DFT results

* B2 YRh, dilute Sb solute: r2SCAN heat of solution of Sb on Rh's site -0.81 eV, heat of solution of Sb on Rh's site at saturation 1.67 eV, change of volume by one atom of Sb on Rh's site 13.5 Å³, binding energy of Sb on Rh's site with a vacancy 0.28 eV